compound; symmetry; system; theory; result
tetragonal TiMoCu; P4/nmm; -; HSE06; calculated Eg 0.00 eV
Ti2RuAu; P4/mmm; (110) surface, 8.6 Å film; PBEsol; average DOS within approximately ±0.2 eV of the Fermi level 0.955 states/eV per atom
orthorhombic Ga3Al2P4Sb(010) surface; Imm2; 5.9 Å film; r2SCAN+rVV10; γ_surf 1.02 J/m²
orthorhombic HfTi2SiO8(010) surface; Cmm2; 9.7 Å film; LDA; valence band maximum below the vacuum level 7.25 eV